TaZn7 in Fm-3m, Al substituting for Zn (next to 12 Zn), 1 in 28; SG4 (remark: doubtful); electronic density of states near the Fermi level (within about 0.4 eV): 0.326 states/eV per atom
La2Ru3Ni in R-3m, substitutional Hf on the La site, substitution level 1/8; PBEsol; electronic density of states near the Fermi level (within about 0.4 eV): 0.947 states/eV per atom
Cu2Al3 in P-3m1; SCAN; electronic density of states near the Fermi level (within about 0.4 eV): 0.250 states/eV per atom
Sc4Au2CuGa in R-3m; TM; electronic density of states near the Fermi level (within about 0.4 eV): 0.778 states/eV per atom
NbW3Se7Te in P3m1, substitutional I on the Se site (site 4 of 7), substitution level 1/21; GFN1-xTB (tight binding); electronic density of states near the Fermi level (within about 0.4 eV): 0.320 states/eV per atom
Heusler MnCo2Si in Fm-3m, substitutional Zr on the Co site, substitution level 1/16; WC; electronic density of states near the Fermi level (within about 0.4 eV): 0.478 states/eV per atom; spin polarisation of the electronic states near the Fermi level: 12.53 %; net spin magnetic moment per cell: 39.35 μB; maximum atom-resolved spin moment: 3.110 μB
Pt2Cu5 in C2/c; HSE06; electronic density of states near the Fermi level (within about 0.4 eV): 0.243 states/eV per atom
YPt2Ge2 in P4/nmm, neutral interstitial C, supercell size: 30 atoms; r2SCAN; electronic density of states near the Fermi level (within about 0.4 eV): 0.407 states/eV per atom
La3AlN in R-3m, O substituting for N, 1 in 7; r2SCAN; electronic density of states near the Fermi level (within about 0.4 eV): 0.507 states/eV per atom
D0c Pt3Al, substitutional Pd on the Al site, 25% Pd substitution; rVV10; electronic density of states near the Fermi level (within about 0.4 eV): 0.883 states/eV per atom
CaMgSn in Pnma, substitutional Cd on the Mg site, 25% Cd substitution; PBEsol; electronic density of states near the Fermi level (within about 0.4 eV): 0.216 states/eV per atom
Sr2RuNbO6 in Fm-3m, Pd substituting for Ru, 1 in 4; r2SCAN; electronic density of states near the Fermi level (within about 0.4 eV): 0.257 states/eV per atom